DFT results

1. rock-salt NbC [Fm-3m]: PBE density ρ 7.735 g/cm3, nearest-neighbor distance averaged over all atoms 2.241 Å, length of lattice vector a 4.483 Å, ⟨d⟩ from the Nb site to its 6 NNs 2.241 Å; vs observed: density 7.8 g/cm³ (face-centred cubic), a = 4.461 Å (γ, fcc (rock-salt))
2. GaAlSb2 [P-4m2]: PBE density ρ 4.685 g/cm3, nearest-neighbor distance averaged over all atoms 2.695 Å, length of lattice vector a 4.408 Å, c 6.206 Å, ⟨d⟩ from the Sb site to its 4 NNs 2.695 Å
3. monoclinic TiMoS4 [Pm, No. 6]: PBE+D3(BJ) density ρ 4.346 g/cm3, nearest-neighbor distance averaged over all atoms 2.398 Å, length of lattice vector a 5.634 Å, b-axis lattice constant 3.200 Å, c 6.055 Å, conventional unit cell angle β 107.8 deg
4. orthorhombic IrCo7Si4 [Pmm2, No. 25]: PBEsol density ρ 9.134 g/cm3, nearest-neighbor distance averaged over all atoms 2.302 Å, length of lattice vector a 3.649 Å, b-axis lattice constant 4.774 Å, c 7.483 Å, ⟨d⟩ from the Ir site to its 11 NNs 2.555 Å
5. orthorhombic Fe4Pd [Fmmm, No. 69]: PBEsol density ρ 9.137 g/cm3, nearest-neighbor distance averaged over all atoms 2.418 Å, length of lattice vector a 2.931 Å, b-axis lattice constant 4.110 Å, c 19.90 Å, ⟨d⟩ from the Pd site to its 8 NNs 2.554 Å
6. orthorhombic Ba2RuNbO6 [Pmmm, No. 47]: PBEsol density ρ 7.175 g/cm3, nearest-neighbor distance averaged over all atoms 2.147 Å, length of lattice vector a 4.033 Å, b-axis lattice constant 4.056 Å, c 7.989 Å, ⟨d⟩ from the Ru site to its 5 NNs 2.025 Å
7. 2H-WSSe: PBE+D3(BJ) density ρ 8.795 g/cm3, nearest-neighbor distance averaged over all atoms 2.452 Å, length of lattice vector a 3.216 Å, c 12.44 Å, ⟨d⟩ from the W site to its 6 NNs 2.472 Å
8. rhombohedral AgSbV2O6 [R3, No. 146]: PBE density ρ 5.367 g/cm3, nearest-neighbor distance averaged over all atoms 1.961 Å, length of lattice vector a 5.138 Å, c 17.36 Å